{"compound": "Ca5Si3", "space_group": "I4/mcm", "experiment": "density 2.22 g/cm³ (Cr5B3 type, single crystal, X-ray density)", "method": "r2SCAN meta-GGA", "density [g cm⁻³]": 2.19, "E_compound − E_competing phases [meV atom⁻¹]": -4, "energy of cohesion [eV atom⁻¹]": 3.62, "density of states at the Fermi energy [per eV per atom]": 0.25}
{"compound": "P3Pd2Sr3", "space_group": "Cmcm", "system": "(041) face", "method": "r2SCAN meta-GGA", "surface energy per unit area [J m⁻²]": 0.8}